LiEuN [P4$_2$/mmc] by HSE06 => volume in HSE06 16.91 Å³ per atom, coupling of the nearest spins in HSE06 (positive if ferromagnetic) 4.32 meV, sum of one spin's couplings in HSE06 23 meV, Curie-Weiss temperature in HSE06 114 K